C7H12N2O2 [P-1] | r2SCAN+rVV10 shifted to the HSE06 gap | static index of refraction (electronic only): 1.63 | ε∞: 2.65 | n(589 nm): 1.65 | zero-frequency electronic birefringence Δn(0): 0.178 | Δn at 589 nm: 0.191 | Vd: 54
HoNi2B2 [#15] | DFT-r2SCAN | CIELAB lightness L*: 76 | CIE a*: -2 | CIELAB b*: 6 | chroma (C*ab): 6
CaP2N4 [Cc] | DFT-r2SCAN | modulus of rigidity: 71.1 GPa | Young's modulus E: 178 GPa | lateral contraction ratio ν: 0.25 | mass per unit volume: 3.22 g cm⁻³ | K: 112 GPa | universal anisotropy: 1.4
Sr3S2I2 [#12] | r2SCAN+rVV10 | hole effective mass at 2° from the normal to the bc plane: 0.98 m_e | hole effective mass along [010]: 1.5 m_e | effective hole mass along a direction tilted 2° from the c axis: 3.7 m_e
NpTi2O6 [C2/m] | r2SCAN+U | volume per atom: 12.4 Å³/atom
LiSrP3O9 [#2] | DFT-r2SCAN | modulus of rigidity: 31.6 GPa | Young's modulus E: 78.3 GPa | lateral contraction ratio ν: 0.24 | mass per unit volume: 3.14 g cm⁻³ | K: 43.6 GPa | universal anisotropy: 1.7
Sr2NiGa [#160] | r2SCAN+rVV10 | resistivity–mean free path product along the worst axis: 25.4 ×10⁻¹⁶ Ω m²
Ag2MnSb2S6 [#12] | DFT-r2SCAN | modulus of rigidity: 23.8 GPa | Young's modulus E: 62.6 GPa | lateral contraction ratio ν: 0.32 | mass per unit volume: 5.06 g cm⁻³ | K: 56.4 GPa | universal anisotropy: 0.70